DFT results

| Crystal | Symmetry | Case | Method | E_surf [J/m2] |
|---|---|---|---|---|
| Mn2ScO4 | Imma | (001) surface | r²SCAN | 1.01 |
| Rb3NbTe2Se2(110) surface | No. 42 | - | r²SCAN+rVV10 | 0.26 |
| InGeTe2(10-11) surface | No. 166 | - | r²SCAN | 0.24 |
| WCr2 | I4/mmm | (110) surface | r²SCAN | 3.07 |